{"compound": "V2CIn", "space_group": "No. 194", "method": "DFT (r2SCAN)", "remark": "without LO-TO splitting", "highest optical phonon frequency at Γ [cm^-1]": 673}
{"compound": "Bi2ScAlO6", "space_group": "No. 146", "system": "+1.5% biaxial strain in the (0001) plane", "method": "DFT (PBEsol)", "minimum optical phonon frequency ω_min at the Γ point (imaginary modes negative) [cm^-1]": 71.84, "direction-averaged optical dielectric constant": 6.223, "polarization-averaged long-wavelength refractive index": 2.495, "signed birefringence (nε − nω)": -0.077}